Crystal & Symmetry & Method & Remark & E_f [eV/atom] \\
\hline
CuInAl4O8 & F-43m & PBEsol+D3(BJ) & doubtful: it includes the strain energy of another functional's geometry & -2.49 \\